DFT results

HfTa2Mn3 (space group P4/mmm) by PBEsol => net magnetic moment μ 0.04 μB/atom
TiPdP, slab cut parallel to the (001) plane, roughly 11 angstroms thick, using the ordered phase's crystallographic axes, outermost titanium atoms replaced by vanadium by HSE06 => net magnetic moment μ 0.44 μB/atom
Mn3Ge2 (space group R-3m), (10-11) surface, 12.6 Å film by PBEsol (remark: doubtful: the cells may be in different spin or electronic states, so their differences needn't come from the stated change) => net magnetic moment μ 0.01 μB/atom
WTi2O6, slab cut parallel to the (10-10) plane, roughly 13 angstroms thick, using the ordered phase's crystallographic axes, outermost titanium atoms replaced by molybdenum by r2SCAN => net magnetic moment μ 0.14 μB/atom
EuTl3 (space group Pm-3m), (111) face, film thickness 8.2 Å by PBEsol => net magnetic moment μ 1.79 μB/atom
CoNiCu2 (space group R-3m), (11-20) face, film thickness 7.4 Å by optB88-vdW => net magnetic moment μ 0.49 μB/atom
Ti6Co5Ir (space group Immm) by r2SCAN => net magnetic moment μ 0.45 μB/atom
VSnO2 (space group R-3m), (11-20) surface, 9.1 Å film by r2SCAN => net magnetic moment μ 0.44 μB/atom